{"formula": "Nb4C4N", "sg": "Cm, No. 8", "xc": "DFT-LDA", "remark": "doubtful: it includes the strain energy of another functional's geometry", "mixing energy relative to Nb4N5 and Nb4C5 in the I4/m structure [meV/atom]": -7.800}
{"formula": "Nb4C3N2", "sg": "C2/m, No. 12", "xc": "GGA-PBEsol", "remark": "doubtful: it includes the strain energy of another functional's geometry", "mixing energy relative to Nb4N5 and Nb4C5 in the I4/m structure [meV/atom]": 9.097}